Calculated properties

Formula	Symmetry	System	Theory	Remark	Surface energy γ [J/m2]
CdHgS2	R3m, No. 160	(11-20) slab, 4.2-Å-thick slab	SevenNet-0 (machine-learned potential)	-	0.17
Ca2Sn	Pnma	(001) surface, 4.8 Å film	GGA-PBE	-	0.79
sudburyite (PdSb)	P63/mmc	(11-20) surface, 8.1 Å film	PET-OMat-S (machine-learned potential)	-	0.61
PbSnSSe	R3m	(11-20) surface, 8.5 Å film	GGA-PBEsol	doubtful: it includes the strain energy of another functional's geometry	0.32